r²SCAN predicts that Li2WO4-I has a rms displacement along one axis at 298 K (Li) of 0.124 Å, a rms displacement along one axis at 298 K (W) of 0.095 Å and a rms displacement along one axis at 298 K (O) of 0.120 Å. r2SCAN+U predicts that BaCo(SO4)2 in P-1 has a rms displacement along one axis at 298 K (Ba) of 0.121 Å, a rms displacement along one axis at 298 K (Co) of 0.099 Å, a rms displacement along one axis at 298 K (S) of 0.093 Å and a rms displacement along one axis at 298 K (O) of 0.127 Å. r²SCAN gives Rb2Si4O9 in P63/m a rms displacement along one axis at 298 K (Rb) of 0.102 Å, a rms displacement along one axis at 298 K (Si) of 0.059 Å and a rms displacement along one axis at 298 K (O) of 0.083 Å. r²SCAN gives MgTa2O6 in Pbcn a rms displacement along one axis at 298 K (Mg) of 0.074 Å, a rms displacement along one axis at 298 K (Ta) of 0.057 Å and a rms displacement along one axis at 298 K (O) of 0.073 Å. r²SCAN predicts that BaCu2Si2O7 in Pnma has a rms displacement along one axis at 298 K (Ba) of 0.095 Å, a rms displacement along one axis at 298 K (Cu) of 0.080 Å, a rms displacement along one axis at 298 K (Si) of 0.071 Å and a rms displacement along one axis at 298 K (O) of 0.095 Å. r²SCAN predicts that Cs4Cu3F10 in C2 has a rms displacement along one axis at 298 K (Cs) of 0.141 Å, a rms displacement along one axis at 298 K (Cu) of 0.113 Å and a rms displacement along one axis at 298 K (F) of 0.143 Å. r²SCAN predicts that triclinic CaSi2O5 has a rms displacement along one axis at 298 K (Ca) of 0.077 Å, a rms displacement along one axis at 298 K (Si) of 0.056 Å and a rms displacement along one axis at 298 K (O) of 0.072 Å. r2SCAN+U predicts that Fe2MoO4 in C2/m has a rms displacement along one axis at 298 K (Fe) of 0.070 Å, a rms displacement along one axis at 298 K (Mo) of 0.062 Å and a rms displacement along one axis at 298 K (O) of 0.077 Å. r²SCAN predicts that Ca4SnS5 in I4 has a rms displacement along one axis at 298 K (Ca) of 0.096 Å, a rms displacement along one axis at 298 K (Sn) of 0.108 Å and a rms displacement along one axis at 298 K (S) of 0.097 Å. r2SCAN+rVV10 predicts that Si2Te3 in P-31m has a rms displacement along one axis at 298 K (Si) of 0.122 Å and a rms displacement along one axis at 298 K (Te) of 0.118 Å. r2SCAN+rVV10 gives NiPSe3 in C2/m a rms displacement along one axis at 298 K (Ni) of 0.102 Å, a rms displacement along one axis at 298 K (P) of 0.090 Å and a rms displacement along one axis at 298 K (Se) of 0.098 Å. r²SCAN predicts that SrMnAsF in P4/nmm has a rms displacement along one axis at 298 K (Sr) of 0.092 Å, a rms displacement along one axis at 298 K (Mn) of 0.091 Å, a rms displacement along one axis at 298 K (As) of 0.088 Å and a rms displacement along one axis at 298 K (F) of 0.101 Å. r²SCAN gives Sr2(NO3)(OH)3 in P-62m a rms displacement along one axis at 298 K (Sr) of 0.105 Å, a rms displacement along one axis at 298 K (N) of 0.113 Å, a rms displacement along one axis at 298 K (H) of 0.194 Å and a rms displacement along one axis at 298 K (O) of 0.155 Å. r²SCAN gives BaMgO2 in P3121 a rms displacement along one axis at 298 K (Ba) of 0.090 Å, a rms displacement along one axis at 298 K (Mg) of 0.078 Å and a rms displacement along one axis at 298 K (O) of 0.101 Å. r²SCAN gives Gd(SeO3)Cl in Pnma a rms displacement along one axis at 298 K (Gd) of 0.094 Å, a rms displacement along one axis at 298 K (Se) of 0.103 Å, a rms displacement along one axis at 298 K (Cl) of 0.161 Å and a rms displacement along one axis at 298 K (O) of 0.132 Å. r2SCAN+rVV10 gives SrCd2As2 in P-3m1 a rms displacement along one axis at 298 K (Sr) of 0.100 Å, a rms displacement along one axis at 298 K (Cd) of 0.110 Å and a rms displacement along one axis at 298 K (As) of 0.095 Å.